Computed values

Q: What does PBE0-D3(BJ) give for gaseous WOF4(thf) (thf: tetrahydrofuran)?
A: The minimum W-O distance from the central atom to a ligand is 1.673 angstrom, the maximum centre–ligand W–O bond distance is 2.311 angstrom, the r(W-F) between the central atom and the ligand is 1.860 angstrom, the q(W) of the central atom, IAO is 2.25 e and the q(W) of the central atom from Bader analysis is 3.32 e.

Q: What does DFT (r2SCAN) give for an In atom (bonded to 5 O; 3.33 Å from the defect) at interstitial H (charge -1; as H on metal; nearest metals Zn at 1.8 Å, In at 1.9 Å, Zn at 2.7 Å, Ga at 2.7 Å and In at 2.8 Å) in InGaZnO₄ (amorphous, low density, 5.24 g/cm³) (remark: such values missed their lab check, which had only other elements; a learned potential made the glass; usually not the lowest form at this charge; includes a lasting rearrangement of the glass)?
A: The ¹¹⁵In quadrupolar coupling constant C_Q is -234 MHz and the electric field gradient asymmetry parameter is 0.54.